crystal & space group & case & functional & remark & result \\
\hline
La2PtGe3 & Pmm2 & - & rVV10 & - & DOS near E$_{F}$ (about ±0.4 eV) 0.494 states/eV per atom \\
La$_{2}$Ir & #58 & - & r2SCAN meta-GGA & - & DOS near E$_{F}$ (about ±0.4 eV) 0.850 states/eV per atom; polarization-averaged intraband plasma energy 2.880 eV; direction-averaged ρλ 22.95 10⁻¹⁶ Ω m² \\
C16 Zr2Ni & I4/mcm & - & vdW-DF3-opt2 & - & DOS near E$_{F}$ (about ±0.4 eV) 1.117 states/eV per atom \\
TaF$_{4}$ & #139 & - & optB86b-vdW & - & DOS near E$_{F}$ (about ±0.4 eV) 0.577 states/eV per atom \\
MoSSe & #62 & - & r²SCAN-L & - & DOS near E$_{F}$ (about ±0.4 eV) 0.440 states/eV per atom \\
ordered Zr$_{0.5}$Ti$_{0.5}$ & #164 & 4 + 4 superlattice & WC & - & DOS near E$_{F}$ (about ±0.4 eV) 1.337 states/eV per atom \\
Mo$_{5}$Si & #65 & - & HISS & - & DOS near E$_{F}$ (about ±0.4 eV) 0.590 states/eV per atom \\
ordered Sn$_{0.2}$Ge$_{0.7}$Si$_{0.1}$ & #44 & - & optPBE-vdW & - & DOS near E$_{F}$ (about ±0.4 eV) 0.068 states/eV per atom \\
Y$_{6}$NbSe$_{12}$ & #148 & - & rMS-RPBEl & - & DOS near E$_{F}$ (about ±0.4 eV) 0.487 states/eV per atom \\
TaCo$_{2}$Al$_{3}$ & #123 & - & r2SCAN meta-GGA & - & DOS near E$_{F}$ (about ±0.4 eV) 0.465 states/eV per atom; maximum zone-centre vibrational frequency of the computational cell 408.6 cm⁻¹ \\
ordered CoNiAs$_{0.75}$P$_{0.25}$ & #107 & - & GGA-PBEsol & doubtful: the average over energy may be far from the value at the Fermi level itself, and can even change the other way & DOS near E$_{F}$ (about ±0.4 eV) 0.521 states/eV per atom \\
ordered Ge$_{0.5}$Si$_{5.5}$C & #160 & -2.4% uniaxial strain along [0001], other dimensions held & HSE06 hybrid DFT & - & DOS near E$_{F}$ (about ±0.4 eV) 0.034 states/eV per atom; elastic strain energy 8.647 meV per atom; uniaxial stress (tension positive) -6.754 GPa \\